Simulation summary

Q: What does r2SCAN with spin–orbit coupling give for cubic Fr₂AgAlCl₆ [#225]?
A: The magnitude of the valence-band spin splitting is 0.00 meV, the valence-band linear Rashba/Dresselhaus spin-splitting coefficient is 0.00 eV Å, the spin-orbit-induced spin splitting in the conduction band is 0.00 meV and the linear spin-splitting coefficient of the conduction band is 0.00 eV Å.

Task: estimate the r2SCAN with spin–orbit coupling result for orthorhombic H₆Si₂O [#19].
Answer: magnitude of the valence-band spin splitting 1 meV and spin-orbit-induced spin splitting in the conduction band 2 meV

Q: What does r2SCAN with spin–orbit coupling give for triclinic Cs₆U₅O₁₂(AsO₄)₄ [#2]?
A: The magnitude of the valence-band spin splitting is 0.00 meV, the valence-band linear Rashba/Dresselhaus spin-splitting coefficient is 0.00 eV Å, the spin-orbit-induced spin splitting in the conduction band is 0.00 meV and the linear spin-splitting coefficient of the conduction band is 0.00 eV Å.

Q: What does r2SCAN with spin–orbit coupling give for orthorhombic BaBAsS₄ [#62]?
A: The magnitude of the valence-band spin splitting is 0.00 meV, the valence-band linear Rashba/Dresselhaus spin-splitting coefficient is 0.00 eV Å, the spin-orbit-induced spin splitting in the conduction band is 0.00 meV and the linear spin-splitting coefficient of the conduction band is 0.00 eV Å.

Q: What does r2SCAN with spin–orbit coupling give for CsTaCl2F4 [P42/mcm]?
A: The magnitude of the valence-band spin splitting is 0.00 meV, the valence-band linear Rashba/Dresselhaus spin-splitting coefficient is 0.00 eV Å, the spin-orbit-induced spin splitting in the conduction band is 0.00 meV and the linear spin-splitting coefficient of the conduction band is 0.00 eV Å.

Task: estimate the r2SCAN with spin–orbit coupling result for C17H12O5 [P21].
Answer: magnitude of the valence-band spin splitting 0.00 meV and spin-orbit-induced spin splitting in the conduction band 0.00 meV

Task: estimate the r2SCAN with spin–orbit coupling result for SnSO4 [P21/c].
Answer: magnitude of the valence-band spin splitting 0.00 meV, valence-band linear Rashba/Dresselhaus spin-splitting coefficient 0.00 eV Å, spin-orbit-induced spin splitting in the conduction band 0.00 meV and linear spin-splitting coefficient of the conduction band 0.00 eV Å

Task: estimate the r2SCAN with spin–orbit coupling result for tetragonal KPaOS₂ [#123].
Answer: magnitude of the valence-band spin splitting 0.00 meV, valence-band linear Rashba/Dresselhaus spin-splitting coefficient 0.00 eV Å, spin-orbit-induced spin splitting in the conduction band 0.00 meV and linear spin-splitting coefficient of the conduction band 0.00 eV Å

Q: What does r2SCAN with spin–orbit coupling give for C6H4BrNO [P21/c]?
A: The magnitude of the valence-band spin splitting is 0.00 meV, the valence-band linear Rashba/Dresselhaus spin-splitting coefficient is 0.00 eV Å, the spin-orbit-induced spin splitting in the conduction band is 0.00 meV and the linear spin-splitting coefficient of the conduction band is 0.00 eV Å.

Q: What does r2SCAN with spin–orbit coupling give for SrGa2Si2O8 [P21/c]?
A: The magnitude of the valence-band spin splitting is 0.00 meV, the valence-band linear Rashba/Dresselhaus spin-splitting coefficient is 0.00 eV Å, the spin-orbit-induced spin splitting in the conduction band is 0.00 meV and the linear spin-splitting coefficient of the conduction band is 0.00 eV Å.

Task: estimate the r2SCAN with spin–orbit coupling result for orthorhombic SrLa₂SnN₄ [#63].
Answer: magnitude of the valence-band spin splitting 0.00 meV, valence-band linear Rashba/Dresselhaus spin-splitting coefficient 0.00 eV Å, spin-orbit-induced spin splitting in the conduction band 0.00 meV and linear spin-splitting coefficient of the conduction band 0.00 eV Å

Q: What does r2SCAN with spin–orbit coupling give for orthorhombic CsCa₂Cl₅ [#71]?
A: The magnitude of the valence-band spin splitting is 0.00 meV, the valence-band linear Rashba/Dresselhaus spin-splitting coefficient is 0.00 eV Å, the spin-orbit-induced spin splitting in the conduction band is 0.00 meV and the linear spin-splitting coefficient of the conduction band is 0.00 eV Å.

Task: estimate the r2SCAN with spin–orbit coupling result for rhombohedral ordered KHg₀.₅Zn₀.₅Br₃ [#146].
Answer: magnitude of the valence-band spin splitting 17 meV, valence-band linear Rashba/Dresselhaus spin-splitting coefficient 0.24 eV Å, spin-orbit-induced spin splitting in the conduction band 0.00 meV and linear spin-splitting coefficient of the conduction band 0.08 eV Å

Q: What does r2SCAN with spin–orbit coupling give for tetragonal Y₂Ti₂O₅Se₂ [#139]?
A: The magnitude of the valence-band spin splitting is 0.00 meV, the valence-band linear Rashba/Dresselhaus spin-splitting coefficient is 0.00 eV Å, the spin-orbit-induced spin splitting in the conduction band is 0.00 meV and the linear spin-splitting coefficient of the conduction band is 0.00 eV Å.

Task: estimate the r2SCAN with spin–orbit coupling result for monoclinic Bi₄V₂O₁₁ [#8].
Answer: magnitude of the valence-band spin splitting 12 meV, valence-band linear Rashba/Dresselhaus spin-splitting coefficient 0.18 eV Å, spin-orbit-induced spin splitting in the conduction band 120 meV and linear spin-splitting coefficient of the conduction band 0.64 eV Å

Q: What does r2SCAN with spin–orbit coupling give for triclinic C₃H₆LiO₇P [#2]?
A: The magnitude of the valence-band spin splitting is 0.00 meV, the valence-band linear Rashba/Dresselhaus spin-splitting coefficient is 0.00 eV Å, the spin-orbit-induced spin splitting in the conduction band is 0.00 meV and the linear spin-splitting coefficient of the conduction band is 0.00 eV Å.